Relaxed structures from a DFT study of MoH2Cp2 adsorbed on Si-terminated tetragonal MoSi2(112) precovered with 4.8 CH3 per nm²

They can include metastable forms and reference structures, such as a clean host or a free molecule. Learned potentials proposed many of the starting structures, and made any amorphous part.

A slab (C8H24Mo32Si80), relaxed in rev-vdW-DF2 with the first 64 atoms held:
144
Lattice="12.8556 0 0 -0.0108 12.8556 0 0 0 25" pbc="T T F"
Si 0.033 0.033 6
Si 6.461 0.033 6
Si 3.244 3.247 6
Si 9.672 3.247 6
Si 0.028 6.461 6
Si 6.456 6.461 6
Si 3.239 9.675 6
Si 9.667 9.675 6
Si 4.03 0.817 6.673
Si 10.458 0.817 6.673
Si 0.814 4.031 6.673
Si 7.242 4.031 6.673
Si 4.025 7.245 6.673
Si 10.453 7.245 6.673
Si 0.808 10.459 6.673
Si 7.236 10.459 6.673
Mo 1.63 1.631 7.321
Mo 8.058 1.631 7.321
Mo 4.841 4.845 7.321
Mo 11.269 4.845 7.321
Mo 1.624 8.059 7.321
Mo 8.052 8.059 7.321
Mo 4.836 11.273 7.321
Mo 11.263 11.273 7.321
Si 5.657 2.445 7.968
Si 12.085 2.445 7.968
Si 2.44 5.659 7.968
Si 8.868 5.659 7.968
Si 5.652 8.873 7.968
Si 12.079 8.873 7.968
Si 2.435 12.087 7.968
Si 8.863 12.087 7.968
Si 0.015 0.015 8.641
Si 6.443 0.015 8.641
Si 3.226 3.229 8.641
Si 9.654 3.229 8.641
Si 0.01 6.443 8.641
Si 6.438 6.443 8.641
Si 3.221 9.657 8.641
Si 9.649 9.657 8.641
Mo 4.042 0.829 9.289
Mo 10.47 0.829 9.289
Mo 0.826 4.043 9.289
Mo 7.253 4.043 9.289
Mo 4.037 7.257 9.289
Mo 10.465 7.257 9.289
Mo 0.82 10.471 9.289
Mo 7.248 10.471 9.289
Si 1.642 1.643 9.937
Si 8.069 1.643 9.937
Si 4.853 4.857 9.937
Si 11.281 4.857 9.937
Si 1.636 8.071 9.937
Si 8.064 8.071 9.937
Si 4.847 11.285 9.937
Si 11.275 11.285 9.937
Si 5.639 2.427 10.609
Si 12.066 2.427 10.609
Si 2.422 5.641 10.609
Si 8.85 5.641 10.609
Si 5.633 8.855 10.609
Si 12.061 8.855 10.609
Si 2.417 12.069 10.609
Si 8.845 12.069 10.609
Mo 0.012 0.012 11.251
Mo 6.44 0.012 11.251
Mo 3.223 3.226 11.251
Mo 9.651 3.226 11.251
Mo 0.007 6.439 11.251
Mo 6.434 6.439 11.251
Mo 3.218 9.653 11.251
Mo 9.646 9.653 11.251
Si 4.024 0.811 11.874
Si 10.452 0.811 11.874
Si 0.808 4.025 11.874
Si 7.236 4.025 11.874
Si 4.019 7.239 11.874
Si 10.447 7.239 11.874
Si 0.802 10.453 11.874
Si 7.23 10.453 11.874
Si 1.635 1.636 12.766
Si 8.062 1.636 12.765
Si 4.846 4.85 12.766
Si 11.274 4.849 12.765
Si 1.629 8.064 12.765
Si 8.058 8.063 12.766
Si 4.841 11.277 12.765
Si 11.268 11.277 12.766
Mo 5.629 2.417 13.127
Mo 12.057 2.416 13.127
Mo 2.412 5.63 13.127
Mo 8.84 5.63 13.127
Mo 5.624 8.844 13.127
Mo 12.051 8.844 13.127
Mo 2.407 12.058 13.127
Mo 8.835 12.058 13.127
Si 0.043 0.041 13.839
Si 6.471 0.041 13.839
Si 3.255 3.254 13.839
Si 9.682 3.255 13.839
Si 0.039 6.468 13.839
Si 6.465 6.469 13.839
Si 3.249 9.683 13.839
Si 9.678 9.682 13.839
Si 3.994 0.768 14.485
Si 10.418 0.773 14.485
Si 0.778 3.981 14.485
Si 7.202 3.986 14.485
Si 3.984 7.201 14.485
Si 10.418 7.194 14.485
Si 0.768 10.414 14.485
Si 7.201 10.409 14.485
C 3.978 0.749 16.39
C 10.401 0.756 16.39
C 0.763 3.961 16.39
C 7.186 3.968 16.39
C 3.966 7.185 16.391
C 10.404 7.174 16.39
C 0.751 10.398 16.39
C 7.186 10.39 16.39
H 2.969 1.007 16.749
H 9.388 1.002 16.748
H 1.002 2.946 16.744
H 7.424 2.953 16.747
H 6.175 4.224 16.748
H 4.215 6.173 16.749
H 10.638 6.157 16.744
H 2.953 7.431 16.747
H 0.992 9.384 16.749
H 7.425 9.375 16.745
H 12.595 10.652 16.747
H 4.204 12.589 16.746
H 10.639 12.599 16.747
H 4.704 1.458 16.814
H 11.118 1.475 16.813
H 12.609 4.216 16.75
H 1.488 4.672 16.814
H 7.91 4.68 16.813
H 9.395 7.434 16.751
H 4.683 7.904 16.814
H 11.133 7.881 16.814
H 6.176 10.646 16.75
H 1.473 11.112 16.813
H 7.911 11.101 16.813

A slab (C8H24Mo32Si80), relaxed in rev-vdW-DF2 with the first 64 atoms held:
144
Lattice="12.8556 0 0 -0.0108 12.8556 0 0 0 25" pbc="T T F"
Si 0.033 0.033 6
Si 6.461 0.033 6
Si 3.244 3.247 6
Si 9.672 3.247 6
Si 0.028 6.461 6
Si 6.456 6.461 6
Si 3.239 9.675 6
Si 9.667 9.675 6
Si 4.03 0.817 6.673
Si 10.458 0.817 6.673
Si 0.814 4.031 6.673
Si 7.242 4.031 6.673
Si 4.025 7.245 6.673
Si 10.453 7.245 6.673
Si 0.808 10.459 6.673
Si 7.236 10.459 6.673
Mo 1.63 1.631 7.321
Mo 8.058 1.631 7.321
Mo 4.841 4.845 7.321
Mo 11.269 4.845 7.321
Mo 1.624 8.059 7.321
Mo 8.052 8.059 7.321
Mo 4.836 11.273 7.321
Mo 11.263 11.273 7.321
Si 5.657 2.445 7.968
Si 12.085 2.445 7.968
Si 2.44 5.659 7.968
Si 8.868 5.659 7.968
Si 5.652 8.873 7.968
Si 12.079 8.873 7.968
Si 2.435 12.087 7.968
Si 8.863 12.087 7.968
Si 0.015 0.015 8.641
Si 6.443 0.015 8.641
Si 3.226 3.229 8.641
Si 9.654 3.229 8.641
Si 0.01 6.443 8.641
Si 6.438 6.443 8.641
Si 3.221 9.657 8.641
Si 9.649 9.657 8.641
Mo 4.042 0.829 9.289
Mo 10.47 0.829 9.289
Mo 0.826 4.043 9.289
Mo 7.253 4.043 9.289
Mo 4.037 7.257 9.289
Mo 10.465 7.257 9.289
Mo 0.82 10.471 9.289
Mo 7.248 10.471 9.289
Si 1.642 1.643 9.937
Si 8.069 1.643 9.937
Si 4.853 4.857 9.937
Si 11.281 4.857 9.937
Si 1.636 8.071 9.937
Si 8.064 8.071 9.937
Si 4.847 11.285 9.937
Si 11.275 11.285 9.937
Si 5.639 2.427 10.609
Si 12.066 2.427 10.609
Si 2.422 5.641 10.609
Si 8.85 5.641 10.609
Si 5.633 8.855 10.609
Si 12.061 8.855 10.609
Si 2.417 12.069 10.609
Si 8.845 12.069 10.609
Mo 0.01 0.009 11.246
Mo 3.225 3.227 11.247
Mo 0.018 6.449 11.232
Mo 6.44 0.009 11.252
Mo 9.655 3.236 11.25
Mo 6.444 6.438 11.25
Mo 3.216 9.649 11.26
Mo 9.649 9.657 11.251
Si 10.425 7.29 11.843
Si 4.027 0.809 11.873
Si 10.453 0.805 11.869
Si 7.237 4.027 11.872
Si 0.815 4.056 11.892
Si 4.011 7.243 11.887
Si 0.813 10.444 11.884
Si 7.232 10.445 11.875
Si 11.297 4.771 12.631
Si 1.589 8.019 12.711
Si 1.643 1.643 12.755
Si 8.07 1.638 12.775
Si 4.841 4.849 12.753
Si 8.066 8.07 12.791
Si 4.844 11.275 12.789
Si 11.271 11.278 12.762
Mo 5.633 2.416 13.124
Mo 12.058 2.409 13.124
Mo 2.412 5.619 13.143
Mo 5.628 8.842 13.122
Mo 2.409 12.069 13.121
Mo 8.834 12.063 13.12
Mo 8.841 5.605 13.151
Mo 12.059 8.856 13.154
Si 6.48 0.035 13.84
Si 0.045 0.059 13.821
Si 3.273 3.241 13.836
Si 9.702 3.238 13.84
Si 6.482 6.455 13.824
Si 3.244 9.671 13.837
Si 9.712 9.69 13.865
Si 10.842 6.779 14.146
Si 0.393 6.664 14.446
Si 4.012 0.752 14.487
Si 10.405 0.766 14.479
Si 0.835 3.92 14.483
Si 7.235 3.918 14.485
Si 4.091 7.1 14.507
Si 7.266 10.366 14.48
Si 0.725 10.516 14.5
C 0.593 7.116 16.295
C 4.009 0.737 16.393
C 10.404 0.75 16.384
C 0.846 3.664 16.377
C 7.241 3.915 16.389
C 4.228 7.099 16.412
H 1.258 7.986 16.377
C 7.214 10.343 16.385
C 0.712 10.656 16.41
H 0.909 2.578 16.56
H 9.386 0.963 16.749
H 7.456 2.895 16.748
H 12.479 7.39 16.738
H 5.103 7.678 16.741
H 7.45 9.328 16.742
H 6.198 10.598 16.726
H 0.867 11.706 16.702
H 4.208 12.571 16.75
H 10.678 12.601 16.738
H 3.011 1.025 16.76
H 4.758 1.427 16.809
H 11.1 1.491 16.802
H 12.759 4.025 16.817
H 6.241 4.198 16.756
H 7.988 4.61 16.798
H 4.333 6.059 16.762
H 12.61 10.302 16.821
H 7.932 11.053 16.82
H 1.693 4.16 16.873
H 1.032 6.292 16.874
H 3.326 7.521 16.875
H 1.523 10.06 16.854

A slab (C18H36Mo33Si80), relaxed in rev-vdW-DF2 with the first 64 atoms held:
167
Lattice="12.8556 0 0 -0.0108 12.8556 0 0 0 30" pbc="T T F"
Si 0.033 0.033 6
Si 6.461 0.033 6
Si 3.244 3.247 6
Si 9.672 3.247 6
Si 0.028 6.461 6
Si 6.456 6.461 6
Si 3.239 9.675 6
Si 9.667 9.675 6
Si 4.03 0.817 6.673
Si 10.458 0.817 6.673
Si 0.814 4.031 6.673
Si 7.242 4.031 6.673
Si 4.025 7.245 6.673
Si 10.453 7.245 6.673
Si 0.808 10.459 6.673
Si 7.236 10.459 6.673
Mo 1.63 1.631 7.321
Mo 8.058 1.631 7.321
Mo 4.841 4.845 7.321
Mo 11.269 4.845 7.321
Mo 1.624 8.059 7.321
Mo 8.052 8.059 7.321
Mo 4.836 11.273 7.321
Mo 11.263 11.273 7.321
Si 5.657 2.445 7.968
Si 12.085 2.445 7.968
Si 2.44 5.659 7.968
Si 8.868 5.659 7.968
Si 5.652 8.873 7.968
Si 12.079 8.873 7.968
Si 2.435 12.087 7.968
Si 8.863 12.087 7.968
Si 0.015 0.015 8.641
Si 6.443 0.015 8.641
Si 3.226 3.229 8.641
Si 9.654 3.229 8.641
Si 0.01 6.443 8.641
Si 6.438 6.443 8.641
Si 3.221 9.657 8.641
Si 9.649 9.657 8.641
Mo 4.042 0.829 9.289
Mo 10.47 0.829 9.289
Mo 0.826 4.043 9.289
Mo 7.253 4.043 9.289
Mo 4.037 7.257 9.289
Mo 10.465 7.257 9.289
Mo 0.82 10.471 9.289
Mo 7.248 10.471 9.289
Si 1.642 1.643 9.937
Si 8.069 1.643 9.937
Si 4.853 4.857 9.937
Si 11.281 4.857 9.937
Si 1.636 8.071 9.937
Si 8.064 8.071 9.937
Si 4.847 11.285 9.937
Si 11.275 11.285 9.937
Si 5.639 2.427 10.609
Si 12.066 2.427 10.609
Si 2.422 5.641 10.609
Si 8.85 5.641 10.609
Si 5.633 8.855 10.609
Si 12.061 8.855 10.609
Si 2.417 12.069 10.609
Si 8.845 12.069 10.609
Mo 6.445 0.012 11.248
Mo 3.211 3.213 11.234
Mo 9.659 3.224 11.244
Mo 0.005 6.44 11.246
Mo 6.452 6.45 11.23
Mo 3.215 9.658 11.237
Mo 0.008 0.013 11.257
Mo 9.642 9.661 11.262
Si 4.026 0.813 11.865
Si 10.449 0.817 11.867
Si 0.812 4.028 11.878
Si 7.209 4.058 11.869
Si 4.049 7.21 11.858
Si 10.435 7.246 11.879
Si 7.241 10.44 11.876
Si 0.805 10.452 11.871
Si 1.63 1.633 12.732
Si 8.061 1.649 12.736
Si 11.27 4.855 12.742
Si 1.639 8.068 12.745
Si 4.843 11.276 12.75
Si 8 8.014 12.774
Si 11.266 11.265 12.753
Si 4.962 4.963 13.019
Mo 5.628 2.42 13.12
Mo 2.425 5.639 13.107
Mo 8.842 5.615 13.132
Mo 5.596 8.837 13.106
Mo 12.058 8.844 13.124
Mo 2.411 12.063 13.131
Mo 12.065 2.422 13.168
Mo 8.821 12.059 13.166
Si 0.06 0.008 13.839
Si 6.438 0.079 13.818
Si 3.271 3.281 13.785
Si 9.692 3.255 13.817
Si 0.046 6.474 13.818
Si 3.236 9.698 13.814
Si 9.653 9.662 13.824
Si 6.57 6.563 14.259
Si 10.458 0.745 14.417
Si 3.939 7.268 14.447
Si 3.934 0.831 14.478
Si 7.293 3.89 14.456
Si 0.825 4.045 14.506
Si 10.471 7.164 14.488
Si 0.81 10.355 14.491
Si 6.942 10.558 14.469
H 9.995 1.297 16.148
C 6.873 6.793 16.156
H 8.112 12.706 16.248
H 0.451 1.39 16.343
H 11.379 3.231 16.293
C 3.684 7.29 16.345
C 6.539 10.441 16.346
C 3.961 0.82 16.39
C 7.292 3.592 16.351
C 1.163 4.407 16.367
H 1.919 5.201 16.401
H 7.896 6.486 16.407
C 10.583 7.203 16.403
H 6.728 7.84 16.447
H 5.615 9.849 16.427
C 0.864 10.333 16.402
H 9.947 10.778 16.393
H 7.521 2.524 16.5
H 2.622 7.515 16.533
H 11.601 12.534 16.516
H 6.18 6.175 16.745
H 11.499 7.722 16.722
H 1.018 9.299 16.75
H 4.175 12.657 16.747
H 2.965 1.1 16.771
H 4.707 1.521 16.793
H 6.295 3.795 16.773
H 10.593 6.175 16.804
H 3.902 6.302 16.779
H 9.713 7.728 16.826
H 12.76 10.698 16.801
H 1.676 10.969 16.788
H 6.359 11.423 16.805
H 1.557 3.528 16.899
H 8.043 4.197 16.882
H 0.263 4.761 16.894
H 4.303 8.044 16.852
H 7.332 9.932 16.915
C 12.679 1.658 17.192
C 11.663 2.654 17.172
C 9.656 11.426 17.217
C 8.656 12.436 17.151
Mo 10.693 0.594 17.606
C 8.576 0.222 18.414
C 11.052 2.708 18.449
C 12.72 1.076 18.498
C 10.213 11.429 18.535
H 7.895 1.029 18.671
H 10.239 3.369 18.739
H 0.563 0.318 18.839
H 10.972 10.748 18.909
C 11.703 1.73 19.276
C 9.531 12.455 19.275
H 11.486 1.541 20.323
H 9.696 12.697 20.321

A slab (C18H36Mo33Si80), relaxed in rev-vdW-DF2 with the first 64 atoms held:
167
Lattice="12.8556 0 0 -0.0108 12.8556 0 0 0 30" pbc="T T F"
Si 0.033 0.033 6
Si 6.461 0.033 6
Si 3.244 3.247 6
Si 9.672 3.247 6
Si 0.028 6.461 6
Si 6.456 6.461 6
Si 3.239 9.675 6
Si 9.667 9.675 6
Si 4.03 0.817 6.673
Si 10.458 0.817 6.673
Si 0.814 4.031 6.673
Si 7.242 4.031 6.673
Si 4.025 7.245 6.673
Si 10.453 7.245 6.673
Si 0.808 10.459 6.673
Si 7.236 10.459 6.673
Mo 1.63 1.631 7.321
Mo 8.058 1.631 7.321
Mo 4.841 4.845 7.321
Mo 11.269 4.845 7.321
Mo 1.624 8.059 7.321
Mo 8.052 8.059 7.321
Mo 4.836 11.273 7.321
Mo 11.263 11.273 7.321
Si 5.657 2.445 7.968
Si 12.085 2.445 7.968
Si 2.44 5.659 7.968
Si 8.868 5.659 7.968
Si 5.652 8.873 7.968
Si 12.079 8.873 7.968
Si 2.435 12.087 7.968
Si 8.863 12.087 7.968
Si 0.015 0.015 8.641
Si 6.443 0.015 8.641
Si 3.226 3.229 8.641
Si 9.654 3.229 8.641
Si 0.01 6.443 8.641
Si 6.438 6.443 8.641
Si 3.221 9.657 8.641
Si 9.649 9.657 8.641
Mo 4.042 0.829 9.289
Mo 10.47 0.829 9.289
Mo 0.826 4.043 9.289
Mo 7.253 4.043 9.289
Mo 4.037 7.257 9.289
Mo 10.465 7.257 9.289
Mo 0.82 10.471 9.289
Mo 7.248 10.471 9.289
Si 1.642 1.643 9.937
Si 8.069 1.643 9.937
Si 4.853 4.857 9.937
Si 11.281 4.857 9.937
Si 1.636 8.071 9.937
Si 8.064 8.071 9.937
Si 4.847 11.285 9.937
Si 11.275 11.285 9.937
Si 5.639 2.427 10.609
Si 12.066 2.427 10.609
Si 2.422 5.641 10.609
Si 8.85 5.641 10.609
Si 5.633 8.855 10.609
Si 12.061 8.855 10.609
Si 2.417 12.069 10.609
Si 8.845 12.069 10.609
Mo 6.441 0.011 11.247
Mo 0.006 6.441 11.246
Mo 0.012 0.012 11.253
Mo 3.222 3.225 11.257
Mo 9.651 3.226 11.251
Mo 6.433 6.439 11.252
Mo 3.218 9.654 11.251
Mo 9.645 9.654 11.251
Si 4.022 0.813 11.871
Si 10.453 0.811 11.874
Si 0.809 4.024 11.874
Si 7.235 4.025 11.875
Si 4.019 7.239 11.875
Si 10.446 7.239 11.874
Si 0.802 10.453 11.874
Si 7.23 10.452 11.873
Si 1.633 1.635 12.771
Si 8.064 1.639 12.76
Si 4.843 4.847 12.771
Si 11.275 4.852 12.764
Si 1.631 8.066 12.762
Si 8.056 8.063 12.764
Si 4.842 11.278 12.761
Si 11.269 11.278 12.764
Mo 5.631 2.414 13.127
Mo 12.054 2.418 13.126
Mo 2.409 5.633 13.127
Mo 8.84 5.631 13.128
Mo 5.624 8.845 13.129
Mo 12.05 8.846 13.126
Mo 2.408 12.056 13.126
Mo 8.836 12.058 13.127
Si 0.043 0.043 13.843
Si 6.483 0.038 13.832
Si 9.68 3.258 13.839
Si 0.034 6.483 13.831
Si 6.463 6.469 13.842
Si 3.25 9.683 13.84
Si 9.677 9.684 13.839
Si 3.251 3.254 13.854
Si 4.041 0.72 14.468
Si 10.404 0.787 14.485
Si 0.72 4.035 14.479
Si 7.201 3.983 14.488
Si 3.975 7.207 14.487
Si 10.405 7.207 14.486
Si 0.774 10.408 14.485
Si 7.203 10.406 14.485
C 4.098 0.649 16.371
C 10.397 0.802 16.392
C 7.188 3.961 16.395
C 0.626 4.113 16.375
C 3.957 7.191 16.395
C 10.398 7.192 16.392
C 0.767 10.374 16.392
C 7.184 10.403 16.392
H 7.435 2.946 16.747
H 12.429 4.251 16.675
H 2.94 7.427 16.749
H 0.977 9.348 16.736
H 6.171 10.657 16.746
H 4.212 12.454 16.683
H 3.151 1.023 16.79
H 9.373 0.992 16.753
H 4.931 1.249 16.766
H 11.07 1.579 16.786
H 0.982 3.179 16.838
H 6.178 4.208 16.761
H 7.91 4.675 16.819
H 1.22 4.949 16.773
H 4.218 6.183 16.756
H 10.662 6.184 16.751
H 9.384 7.426 16.754
H 4.665 7.919 16.817
H 11.108 7.921 16.81
H 7.427 9.392 16.758
H 12.623 10.656 16.762
H 1.513 11.059 16.82
H 7.905 11.121 16.81
H 10.708 12.675 16.774
H 0.938 0.861 17.52
H 3.418 3.386 17.502
C 0.962 0.823 18.606
C 3.46 3.421 18.588
H 4.67 1.603 19.135
H 2.348 5.304 19.069
H 2.864 12.583 19.065
H 11.883 1.797 19.178
C 1.972 0.21 19.428
H 0.765 3.49 19.422
C 2.918 4.447 19.416
C 12.791 1.285 19.482
C 4.124 2.485 19.456
Mo 1.938 2.392 19.955
C 1.562 0.304 20.802
C 0.299 0.966 20.819
C 3.98 2.937 20.812
C 3.234 4.153 20.77
H 1.263 3.032 21.369
H 2.945 4.75 21.63
H 12.573 1.197 21.705
H 4.401 2.476 21.7
H 2.075 12.761 21.666

A slab (C18H36Mo33Si80), relaxed in rev-vdW-DF2 with the first 64 atoms held:
167
Lattice="12.8556 0 0 -0.0108 12.8556 0 0 0 30" pbc="T T F"
Si 0.033 0.033 6
Si 6.461 0.033 6
Si 3.244 3.247 6
Si 9.672 3.247 6
Si 0.028 6.461 6
Si 6.456 6.461 6
Si 3.239 9.675 6
Si 9.667 9.675 6
Si 4.03 0.817 6.673
Si 10.458 0.817 6.673
Si 0.814 4.031 6.673
Si 7.242 4.031 6.673
Si 4.025 7.245 6.673
Si 10.453 7.245 6.673
Si 0.808 10.459 6.673
Si 7.236 10.459 6.673
Mo 1.63 1.631 7.321
Mo 8.058 1.631 7.321
Mo 4.841 4.845 7.321
Mo 11.269 4.845 7.321
Mo 1.624 8.059 7.321
Mo 8.052 8.059 7.321
Mo 4.836 11.273 7.321
Mo 11.263 11.273 7.321
Si 5.657 2.445 7.968
Si 12.085 2.445 7.968
Si 2.44 5.659 7.968
Si 8.868 5.659 7.968
Si 5.652 8.873 7.968
Si 12.079 8.873 7.968
Si 2.435 12.087 7.968
Si 8.863 12.087 7.968
Si 0.015 0.015 8.641
Si 6.443 0.015 8.641
Si 3.226 3.229 8.641
Si 9.654 3.229 8.641
Si 0.01 6.443 8.641
Si 6.438 6.443 8.641
Si 3.221 9.657 8.641
Si 9.649 9.657 8.641
Mo 4.042 0.829 9.289
Mo 10.47 0.829 9.289
Mo 0.826 4.043 9.289
Mo 7.253 4.043 9.289
Mo 4.037 7.257 9.289
Mo 10.465 7.257 9.289
Mo 0.82 10.471 9.289
Mo 7.248 10.471 9.289
Si 1.642 1.643 9.937
Si 8.069 1.643 9.937
Si 4.853 4.857 9.937
Si 11.281 4.857 9.937
Si 1.636 8.071 9.937
Si 8.064 8.071 9.937
Si 4.847 11.285 9.937
Si 11.275 11.285 9.937
Si 5.639 2.427 10.609
Si 12.066 2.427 10.609
Si 2.422 5.641 10.609
Si 8.85 5.641 10.609
Si 5.633 8.855 10.609
Si 12.061 8.855 10.609
Si 2.417 12.069 10.609
Si 8.845 12.069 10.609
Mo 3.226 3.224 11.234
Mo 9.647 3.214 11.243
Mo 6.438 6.435 11.243
Mo 0.018 6.454 11.232
Mo 9.643 9.663 11.247
Mo 0.01 0.018 11.252
Mo 6.444 0.008 11.252
Mo 3.212 9.655 11.253
Si 4.025 0.811 11.866
Si 10.46 0.818 11.866
Si 7.239 4.028 11.867
Si 0.778 4.058 11.886
Si 4.003 7.243 11.868
Si 10.476 7.214 11.869
Si 0.809 10.441 11.88
Si 7.238 10.445 11.864
Si 1.637 1.645 12.739
Si 8.053 1.637 12.72
Si 4.846 4.856 12.741
Si 11.268 11.266 12.746
Si 1.577 8.016 12.762
Si 8.059 8.068 12.763
Si 4.837 11.272 12.762
Si 11.381 4.97 13.024
Mo 5.635 2.416 13.127
Mo 2.421 5.619 13.116
Mo 8.839 5.633 13.12
Mo 5.616 8.833 13.097
Mo 12.031 8.848 13.133
Mo 2.41 12.065 13.124
Mo 12.067 2.423 13.174
Mo 8.825 12.061 13.164
Si 0.052 0.032 13.82
Si 6.437 0.059 13.825
Si 3.285 3.245 13.794
Si 9.675 3.295 13.799
Si 6.47 6.47 13.819
Si 3.221 9.669 13.823
Si 9.644 9.702 13.823
Si 0.134 6.583 14.263
Si 10.384 0.818 14.415
Si 3.939 0.808 14.483
Si 0.923 3.955 14.507
Si 7.179 4.011 14.48
Si 4.048 7.148 14.478
Si 10.301 7.307 14.453
Si 0.711 10.485 14.494
Si 7.005 10.507 14.457
H 10.924 0.248 16.145
H 0.039 1.587 16.243
C 0.339 6.928 16.158
C 9.995 7.274 16.346
C 6.655 10.217 16.32
H 9.389 11.247 16.298
H 7.614 0.378 16.352
C 3.981 0.783 16.395
H 11.156 3.599 16.404
C 1.44 3.996 16.372
C 7.133 4.068 16.389
C 4.15 7.144 16.393
H 12.822 7.934 16.387
H 5.686 9.7 16.365
C 0.764 10.612 16.408
H 9.415 1.962 16.53
H 2.257 4.727 16.456
H 1.392 6.853 16.455
H 8.913 7.43 16.495
H 1.837 3.01 16.657
H 6.098 4.253 16.719
H 5.116 7.545 16.735
H 1.374 11.478 16.709
H 4.307 12.644 16.732
H 2.966 0.947 16.794
H 4.656 1.552 16.801
H 7.462 3.096 16.79
H 7.788 4.858 16.788
H 4.042 6.116 16.774
H 12.62 6.21 16.761
H 10.254 6.288 16.763
H 3.345 7.759 16.826
H 7.418 9.552 16.758
H 1.199 9.703 16.85
H 12.595 10.738 16.797
H 10.553 8.052 16.89
H 6.593 11.13 16.926
C 12.355 1.868 17.146
H 0.65 4.268 17.081
C 8.221 0.058 17.198
C 11.413 2.932 17.225
C 9.148 11.843 17.177
Mo 10.274 0.977 17.609
C 12.416 1.213 18.403
C 8.223 0.639 18.507
C 10.869 2.956 18.547
C 9.753 11.743 18.454
H 0.195 0.365 18.649
H 10.512 11.022 18.745
H 7.578 1.442 18.851
H 10.149 3.675 18.928
C 11.493 1.885 19.276
C 9.176 12.766 19.282
H 9.418 0.082 20.329
H 11.321 1.646 20.321

A slab (C18H36Mo33Si80), relaxed in rev-vdW-DF2 with the first 64 atoms held:
167
Lattice="12.8556 0 0 -0.0108 12.8556 0 0 0 30" pbc="T T F"
Si 0.033 0.033 6
Si 6.461 0.033 6
Si 3.244 3.247 6
Si 9.672 3.247 6
Si 0.028 6.461 6
Si 6.456 6.461 6
Si 3.239 9.675 6
Si 9.667 9.675 6
Si 4.03 0.817 6.673
Si 10.458 0.817 6.673
Si 0.814 4.031 6.673
Si 7.242 4.031 6.673
Si 4.025 7.245 6.673
Si 10.453 7.245 6.673
Si 0.808 10.459 6.673
Si 7.236 10.459 6.673
Mo 1.63 1.631 7.321
Mo 8.058 1.631 7.321
Mo 4.841 4.845 7.321
Mo 11.269 4.845 7.321
Mo 1.624 8.059 7.321
Mo 8.052 8.059 7.321
Mo 4.836 11.273 7.321
Mo 11.263 11.273 7.321
Si 5.657 2.445 7.968
Si 12.085 2.445 7.968
Si 2.44 5.659 7.968
Si 8.868 5.659 7.968
Si 5.652 8.873 7.968
Si 12.079 8.873 7.968
Si 2.435 12.087 7.968
Si 8.863 12.087 7.968
Si 0.015 0.015 8.641
Si 6.443 0.015 8.641
Si 3.226 3.229 8.641
Si 9.654 3.229 8.641
Si 0.01 6.443 8.641
Si 6.438 6.443 8.641
Si 3.221 9.657 8.641
Si 9.649 9.657 8.641
Mo 4.042 0.829 9.289
Mo 10.47 0.829 9.289
Mo 0.826 4.043 9.289
Mo 7.253 4.043 9.289
Mo 4.037 7.257 9.289
Mo 10.465 7.257 9.289
Mo 0.82 10.471 9.289
Mo 7.248 10.471 9.289
Si 1.642 1.643 9.937
Si 8.069 1.643 9.937
Si 4.853 4.857 9.937
Si 11.281 4.857 9.937
Si 1.636 8.071 9.937
Si 8.064 8.071 9.937
Si 4.847 11.285 9.937
Si 11.275 11.285 9.937
Si 5.639 2.427 10.609
Si 12.066 2.427 10.609
Si 2.422 5.641 10.609
Si 8.85 5.641 10.609
Si 5.633 8.855 10.609
Si 12.061 8.855 10.609
Si 2.417 12.069 10.609
Si 8.845 12.069 10.609
Mo 0.012 0.012 11.249
Mo 6.44 0.011 11.252
Mo 3.223 3.226 11.251
Mo 9.651 3.224 11.251
Mo 0.006 6.441 11.253
Mo 6.433 6.44 11.251
Mo 3.218 9.653 11.251
Mo 9.647 9.653 11.253
Si 4.025 0.811 11.874
Si 10.452 0.811 11.874
Si 0.807 4.026 11.875
Si 7.234 4.023 11.872
Si 4.019 7.239 11.874
Si 10.447 7.24 11.869
Si 0.802 10.453 11.876
Si 7.231 10.453 11.876
Si 1.636 1.637 12.764
Si 8.062 1.635 12.765
Si 4.846 4.849 12.764
Si 11.274 4.851 12.768
Si 1.629 8.062 12.76
Si 8.059 8.063 12.769
Si 4.841 11.277 12.765
Si 11.27 11.278 12.766
Mo 5.629 2.416 13.127
Mo 12.057 2.417 13.127
Mo 2.412 5.631 13.129
Mo 8.838 5.627 13.119
Mo 5.624 8.845 13.127
Mo 12.052 8.844 13.135
Mo 2.408 12.06 13.123
Mo 8.836 12.058 13.128
Si 0.048 0.042 13.835
Si 6.473 0.038 13.841
Si 3.257 3.254 13.841
Si 9.684 3.251 13.839
Si 0.042 6.466 13.845
Si 6.467 6.466 13.839
Si 3.251 9.682 13.839
Si 9.68 9.681 13.844
Si 3.999 0.764 14.484
Si 10.435 0.756 14.485
Si 0.786 3.972 14.488
Si 7.212 3.975 14.483
Si 3.998 7.19 14.483
Si 10.423 7.173 14.463
Si 0.787 10.406 14.487
Si 7.212 10.399 14.489
C 3.977 0.746 16.39
C 10.418 0.739 16.393
C 0.762 3.956 16.395
C 7.197 3.967 16.39
C 10.329 7.079 16.363
C 3.967 7.192 16.389
C 7.201 10.38 16.396
C 0.797 10.501 16.387
H 2.965 0.998 16.746
H 6.188 4.229 16.748
H 12.604 4.205 16.749
H 10.522 6.038 16.672
H 9.307 7.345 16.681
H 2.955 7.467 16.727
H 12.692 10.917 16.731
H 4.208 12.587 16.747
H 10.624 12.574 16.749
H 9.413 1.015 16.751
H 11.158 1.436 16.815
H 4.698 1.46 16.814
H 1.005 2.941 16.751
H 7.432 2.953 16.752
H 1.478 4.67 16.827
H 7.925 4.679 16.808
H 4.184 6.179 16.765
H 4.695 7.901 16.811
H 7.434 9.363 16.751
H 0.904 9.503 16.837
H 6.194 10.643 16.758
H 1.609 11.149 16.75
H 7.932 11.085 16.819
H 11.049 7.745 16.856
H 0.354 7.286 17.521
H 10.729 9.821 17.7
C 0.403 7.221 18.606
C 10.731 9.794 18.786
H 11.403 6.069 19.147
H 2.343 8.234 19.087
H 9.585 7.92 19.272
H 11.814 11.678 19.331
C 1.468 7.691 19.43
C 12.313 6.567 19.469
H 0.591 9.877 19.492
C 10.12 8.797 19.623
C 11.278 10.789 19.649
Mo 12.325 8.736 20.044
C 12.799 6.642 20.82
C 1.189 7.337 20.778
C 10.299 9.182 20.997
C 11.012 10.418 20.996
H 0.192 9.348 21.447
H 1.815 7.568 21.634
H 12.338 6.21 21.702
H 9.921 8.663 21.872
H 11.314 10.976 21.876
